| crystal | symmetry | functional | result |
|---|---|---|---|
| CaRh2Sn2 | P4/nmm | r²SCAN | DOS at E_F with SOC 0.48 per eV per atom |
| AgAu4Ta | P4/mmm | r²SCAN | color coordinate L* 83; a* value 5; CIELAB b* 15; colour coordinate C* (CIELAB) 16 |